First-principles data

ScY₃O₆ (space group Cmc2₁) / DD-RSH-CAM / calculated largest Eg near the Fermi energy: 6.869 eV / calculated highest occupied to lowest unoccupied eigenvalue gap: 6.869 eV
eta-AuSn4 (space group Ccce), (010) surface, 17.6 Å film / r2SCAN meta-GGA / work function Φ: 4.1 eV
Zn₂Ag₃La (space group P6₃/mmc), (101̄0) face, 3.9 Å thick film / HSE06 hybrid DFT / calculated E_gap: 0.0 eV
AgAu (space group P3̄m1) / HSE06 hybrid DFT / density of states N(E) averaged over approximately EF ± 0.2 eV: 0.251 states/eV per atom / avg. Fermi velocity vF: 14.68 10⁵ m/s
PtCs₂P₂ (space group Cmcm), neutral Vac_{P}, 30-atom cell, chemical potentials of the pure elements / DFT (PBEsol) / E_form: 1.8 eV
AlNi₃ (space group Pmmn) / WC (remark: doubtful: it includes the strain energy of another functional's geometry) / E_form: -0.4 eV atom⁻¹ [measured: AlNi3 (L1_2, Pm-3m): formation enthalpy -37.5 kcal/mol]
cubic Laves phase Rh₂La, Au_{Rh}, substitution level 1/16 / DFT (PBEsol) (remark: doubtful: the average over energy may be far from the value at the Fermi level itself, and can even change the other way) / density of states N(E) averaged over approximately EF ± 0.4 eV: 0.607 states/eV per atom
AuSb (space group R3̄m), (112̄0) face, 8.2 Å thick film / rev-vdW-DF2 / density of states N(E) averaged over approximately EF ± 0.2 eV: 0.352 states/eV per atom
YGe₂TaO₈ (space group I4̄m2), S_{O} (site 1 of 2), x_S = 12.5% / DFT (PBEsol) / 50th-percentile optical transition energy: 7.024 eV
double perovskite UZnBa₂O₆ / SOGGA / calculated largest Eg near the Fermi energy: 1.759 eV / calculated highest occupied to lowest unoccupied eigenvalue gap: 1.759 eV
CsPbBiCl6 (space group P312), (11-20) surface, 3.7 Å film / r2SCAN meta-GGA / ionization potential: 7.0 eV
RbGeFBr₂ (space group P2₁/m), neutral Vac_{Br}, supercell size: 40 atoms / r2SCANh / calculated largest Eg near the Fermi energy: 2.441 eV / calculated highest occupied to lowest unoccupied eigenvalue gap: 1.950 eV / net spin magnetic moment per cell: 1 Bohr magnetons / highest spin magnetic moment among all atomic sites: 0.321 Bohr magnetons